First-principles data

According to r²SCAN, an O atom (bonded to 1 In and 2 Zn; to 1 In, 1 Ga and 2 Zn without the defect; 2.59 Å from the defect) at an O vacancy holding one H (charge +1; as H on metal; the missing O was bonded to 2 In, 1 Ga and 1 Zn; nearest metals Ga at 1.8 Å, Zn at 2.2 Å, In at 2.6 Å, In at 2.8 Å and Ga at 3.3 Å) in a-InGaZnO4 (cooling rate 270 K/ps) (remark: such values missed their lab check; a learned potential made the glass) has a ¹⁷O C_Q of 4.32 MHz and an electric field gradient asymmetry parameter of 0.78.